Calculated properties

* molybdenum in Im-3m, diffusion of interstitial carbon: PBEsol + harmonic transition-state theory on rescaled r2SCAN geometries and vibrations (remark: the same calculation in r2SCAN missed its lab check on diffusivities) log₁₀ D (D in m²/s) at 100 °C -25.1, log₁₀ D (D in m²/s) at 400 °C -16.8, log₁₀ D (D in m²/s) at 800 °C -13.0, activation energy for diffusion from the Arrhenius slope at 400 °C 1.37 eV, common logarithm of the diffusion frequency factor D₀ in m²/s at 400 °C -6.6
* O vacancy near the interface of SiO2 on a Si0.75Ge0.25(001) layer strained to the Si lattice, z = 4.5 Å into a-SiO2 (z = 0 at interface 2), bonding neighbors: 2 Si: HISS (remark: one site in one model; one charge is only metastable; not converged with the cell's size; the same calculation in HSE06 missed its lab check) trap energy ET − EV for the +2/+1 transition, with respect to the Si0.75Ge0.25 valence band -0.04 eV, trap energy ET − EV for the +2/0 transition, with respect to the Si0.75Ge0.25 valence band -0.97 eV
* Al2O3 glass, one Kr atom, most stable site in a single supercell, center 2.5 Å from the nearest unperturbed host atom, shortest guest–host distance d(Kr–O) = 2.72 Å, static: r2SCAN+rVV10 (remark: a learned potential made the glass; bonds of the glass change) highest harmonic normal-mode frequency of the gas species with the glass network fixed 180 cm^-1, ω_harm of the guest (2nd highest mode, fixed host) 160 cm^-1, 3rd highest harmonic frequency of the guest (host atoms fixed) 130 cm^-1
* T-phase (P42/nmc) HfO2 (100) film with 8 layers of metal ions and vacuum on both sides, orientation given for a 3.6 × 3.6 × 5.2 Å bulk cell, excess oxygen bound as peroxide, 1 O per 37 Å² cell on each surface: r2SCAN+rVV10 (remark: not checked against measurements; it may have no barrier to the lower form; only metastable) average bond length in cation layer 1 from the surface (averaged over both surfaces) 2.092 angstrom, average bond length in cation layer 2 from the surface (averaged over both surfaces) 2.161 angstrom, average bond length in cation layer 3 from the surface (averaged over both surfaces) 2.157 angstrom, average bond length in cation layer 4 from the surface (averaged over both surfaces) 2.151 angstrom